We ran HSEsol on CuCl (space group I41/amd) and found that its calculated minimum direct energy gap is 2.678 eV. In the lab, CuCl (zincblende, F-43m) shows a band gap of 3.43 eV (4.2 K, direct).